Formula, Symmetry, Case, Functional, Remark, Result
CoAl (cobalt monoaluminide), #221, "O in an interstitial position, energetically preferred site, O with 2 Co and 4 Al neighbors, H₂O as the O source, H₂ released", r2SCAN+rVV10 on rescaled r2SCAN geometries, "not checked against measurements; run without spin, though r2SCAN would give the crystal moments", dissolution energy neglecting zero-point vibrations 2.54 eV; energy of dissolution (r2SCAN ZPVE included) 2.31 eV
amorphous phase of Al₂O₃, -, "one Ar atom, min.-energy site, 1 cell, d(center–nearest atom) = 2.3 Å in pristine glass, min. contact d(Ar···Al) = 2.47 Å", r2SCAN on r2SCAN+rVV10 geometries, not checked against measurements; a learned potential made the glass, "solution energy E_sol (gas-phase reference, negative = bound) 2.01 eV"
Ti₅Si₃ (pentatitanium trisilicide), #193, "Pt-on-Ti substitution, lowest-energy inequivalent site, rich limits bounded by the elemental phases or spontaneous vacancy formation, competing compounds not considered", RPBE on r2SCAN geometries, not checked against measurements; a lower electronic state may exist, heat of solution of bulk platinum at the Ti-rich limit 0.37 eV; heat of solution of bulk platinum at the Si-rich limit -0.83 eV
TaN (tantalum(III) nitride), #187, Ni in an interstitial position, optB86b-vdW on r2SCAN geometries, not checked against measurements, Ni defect formation energy (reference: elemental bulk Ni) 6.35 eV
amorphous Si3N4, -, "one Kr atom, at one cell's lowest site, centred 2.68 Å from the nearest atom of the undisturbed glass, closest contact Kr to Si 2.77 Å", rev-vdW-DF2 on r2SCAN+rVV10 geometries, not checked against measurements; a learned potential made the glass, "solution energy E_sol (gas-phase reference, negative = bound) 1.63 eV"
one extra Ru atom in phosphosilicate glass whose P:Si atomic ratio is 1:8, -, "q = +2, midgap Fermi level, mean over the most stable site in each supercell", DD-PBE0 on r2SCAN geometries, not checked against measurements; the glass is a bond-switching model, E_sol (ref. free Ru atom) -1.62 eV
Mo₂N (dimolybdenum nitride), #141, Al-on-Mo substitution, PBEsol on r2SCAN geometries, "not checked against measurements; the host's order may not be its lowest; the perfect host can distort, which makes this less sure; may not be converged with the cell's size", "Al impurity formation energy, referenced to bulk Al and bulk Mo -0.45 eV"
NiSi (nickel monosilicide), #62, "W-on-Ni substitution, rich limits from the elemental reference phases or the onset of spontaneous vacancy formation, neglecting secondary compound phases", RPBE on r2SCAN geometries, not checked against measurements, heat of solution of bulk tungsten at the Ni-rich limit 1.81 eV; heat of solution of bulk tungsten at the Si-rich limit 0.89 eV
MoSi₂ (moly disilicide), #139, Sn in an interstitial position, RPBE on r2SCAN geometries, "not checked against measurements; may not be converged with the cell's size; a lower, disordered structure isn't counted; it pushes an atom of Si off its site", Sn defect formation energy (reference: elemental bulk Sn) 7.17 eV
"Zn interstitial in hydrogenated amorphous silicon carbonitride (a-SiCN:H, 39 at.% H)", -, "q = +1, midgap Fermi level, mean over the most stable site in each supercell", r2SCAN, not checked against measurements; the glass is a bond-switching model, formation energy in the Zn-rich limit (bulk Zn reference) 2.28 eV; E_sol (ref. free Zn atom) 0.80 eV
CuAl₂ (copper dialuminide), #140, "Cr-on-Cu substitution, rich limits from the elemental reference phases or the onset of spontaneous vacancy formation, neglecting secondary compound phases", RPBE on r2SCAN geometries, not checked against measurements, heat of solution of bulk chromium at the Cu-rich limit 0.91 eV; heat of solution of bulk chromium at the Al-rich limit 0.45 eV
amorphous silicon oxycarbide with 9% C and no H (modelled as Si42C10O64), -, "one H2O molecule, at one cell's lowest site, centred 2.61 Å from the nearest atom of the undisturbed glass, closest contact H to O 2.09 Å", rev-vdW-DF2 on r2SCAN+rVV10 geometries, "not checked against measurements; the glass is a bond-switching model; for the intact gas, which may also react with the glass", "solution energy E_sol (gas-phase reference, negative = bound) -0.51 eV"
WN (tungsten mononitride), #221, "Si-on-N substitution, rich limits from the elemental reference phases or the onset of spontaneous vacancy formation, neglecting secondary compound phases", r2SCAN, not checked against measurements, heat of solution of bulk silicon at the W-rich limit 1.68 eV; heat of solution of bulk silicon at the N-rich limit 2.63 eV
Cu (copper), #225, "H bound to a monovacancy, H neighboring 5 Cu, incl. vacancy formation, μ_H from H₂(g)", r2SCAN+rVV10 on rescaled r2SCAN geometries, not checked against measurements, dissolution energy neglecting zero-point vibrations 1.38 eV; energy of dissolution (r2SCAN ZPVE included) 1.39 eV
extra rhodium atom in organosilicate glass (SiCOH) in which every Si bears one methyl group, -, "q = +2, midgap Fermi level, mean over the most stable site in each supercell", HSE06 on r2SCAN geometries, not checked against measurements; the glass is a bond-switching model, E_sol (ref. free Rh atom) 1.47 eV
Ti₂N (dititanium nitride), #136, "Au-on-Ti substitution, rich limits from the elemental reference phases or the onset of spontaneous vacancy formation, neglecting secondary compound phases", r2SCAN, not checked against measurements, heat of solution of bulk gold at the Ti-rich limit 4.06 eV; heat of solution of bulk gold at the N-rich limit 1.86 eV